With DFT (r2SCAN), we obtain for orthorhombic RbCdZrF₇ [Cmcm, No. 63] a main component Vzz of the EFG tensor at Rb of -4.32 ×10²¹ V/m², a Rb quadrupolar asymmetry parameter ηQ of 0.62, an absolute value of the nuclear quadrupole coupling constant of rubidium of 14.0 MHz, a highest NQR transition frequency for Rb of 7.41 MHz, a main component Vzz of the EFG tensor at Cd of -4.27 ×10²¹ V/m² and a Cd quadrupolar asymmetry parameter ηQ of 0.97.
Calculations on tetragonal Rh₂TiIn [I4/mmm, No. 139] with DFT (r2SCAN) yield an electronic DOS at the Fermi energy of 0.31 per eV per atom.
With r2SCAN+rVV10, we obtain for NpBrClF [R3m] a shortest Np–F bond length of 2.38 Å, a shortest Np–Cl bond length of 2.94 Å and a shortest Br–F bond length of 3.08 Å.
With r2SCAN+rVV10, we obtain for monoclinic NaBaSbS₃ [P2₁/c, No. 14] a mean net atomic charge of Na from Bader analysis of 0.86 e, a mean net atomic charge of Ba from Bader analysis of 1.49 e, a mean net atomic charge of Sb from Bader analysis of 1.11 e and a mean net atomic charge of S from Bader analysis of -1.16 e.
With DFT (r2SCAN), we obtain for triclinic CsGaUO₂(PO₄)₂ [P-1, No. 2] a mean net atomic charge of Cs from Bader analysis of 0.93 e, a mean net atomic charge of Ga from Bader analysis of 2.06 e, a mean net atomic charge of U from Bader analysis of 3.11 e, a mean net atomic charge of P from Bader analysis of 3.89 e and a mean net atomic charge of O from Bader analysis of -1.39 e.
With r2SCAN+rVV10, we obtain for CuTe2 [Pnnm] a small-sphere absorption in water over the 400–700 nm range of 23 μm²/μm³ and a small-sphere absorption in water over the 700–1350 nm range of 7.2 μm²/μm³.
Calculations on orthorhombic MnInCrS₄ [Imma, No. 74] with r2SCAN shifted to the HSE06 gap yield a refractive index n along [100] at λ = 589 nm of 2.93, an index of refraction along b at a wavelength of 589 nm of 2.94 and a refractive index for 589 nm light polarised parallel to the c-axis of 2.85.
Calculations on monoclinic Ca₂AuAs₂ [C2/m, No. 12] with DFT (r2SCAN) yield a solar absorptance αs (opaque) of 60 %, a daylight transmittance of a 10 nm film of 32 %, a width of the energy range where the principal components of Re ε differ in sign of 0.00 eV and an avg. Im ε_inter for λ from 800 to 2500 nm of 5.3.
Calculations on tetragonal EuMnCoGe₂ [I-4m2, No. 119] with DFT (r2SCAN) yield a magnetization M of 1.82 μB/atom.
With DFT (r2SCAN), we obtain for tetragonal CeInOSe₂ [P4/nmm, No. 129] a volume per atom of 22.0 Å^3/atom.
With DFT (r2SCAN), we obtain for tetragonal LaY₂Ga [P4/mmm, No. 123] an electronic DOS at the Fermi energy of 0.55 per eV per atom.
Calculations on Sm2SnS5 [Pbam] with DFT (r2SCAN) yield a single-crystal elastic constant C44 of 57.3 GPa, a single-crystal elastic constant C55 of 46.1 GPa and a single-crystal elastic constant C66 of 34.4 GPa.
Calculations on Li2CeAs2 [P-3m1] with DFT (r2SCAN) yield a main component Vzz of the EFG tensor at Li of 0.00 ×10²¹ V/m², a main component Vzz of the EFG tensor at As of 2.12 ×10²¹ V/m², an As quadrupolar asymmetry parameter ηQ of 0.00, an absolute value of the nuclear quadrupole coupling constant of arsenic of 16.0 MHz and a highest NQR transition frequency for As of 7.98 MHz.
With DFT (r2SCAN), we obtain for rhombohedral BaAgAuZn [R3m, No. 160] a resistivity–mean free path product along the worst axis of 28.2 ×10⁻¹⁶ Ω m².
Calculations on C12H10Cu3I3N6 [P-1] with r2SCAN+rVV10 yield a ΔHf of 0.01 eV/atom.
Calculations on BiMnO4 [I41/amd] with r2SCAN+U yield a logarithmic volume derivative of the magnetic moment of 0.01 and a bulk modulus of 110 GPa.